When Ir(CH₂CHCH₂)₃* → Ir(CH₂CHCH₂)₂(CH₂CHCH)* + H* on Ir(111) precovered with 5.6 CO/nm² (1.61 nm² cell) is calculated with r2SCAN+rVV10//rev-vdW-DF2 (remark: the same calculation in rev-vdW-DF2 missed its lab check on clean surfaces' barriers; the barrier may be too high, as the path starts above the reactants' lowest state; any barrier to entering the layer is left out), the TS energy vs. gas-phase reactant is -0.89 eV.
We ran RPBE//rev-vdW-DF2 on MoO₂Cl₂* → MoOCl₂* + O* on Mo(321) precovered with 7.2 CH₃/nm² (1.11 nm² cell) (remark: the saddle has no imaginary mode on a rigid slab; the layer rearranges into a higher form than its reference, and a lower one may exist; the search may have missed a lower arrangement of the layer) and found that its TS energy vs. gas-phase reactant is -0.54 eV and its change in apparent activation energy relative to the clean surface, both measured from the gas phase is 3.31 eV.
We ran RPBE//rev-vdW-DF2 on (CH₃)₃CNH₂* → CH₃C(CH₂)(CH₃)NH₂* + H* on Ru(0001) precovered with 2.9 CH₂CHCH₂/nm² (1.02 nm² cell) (remark: any barrier to entering the layer is left out) and found that its TS energy vs. gas-phase reactant is 1.67 eV.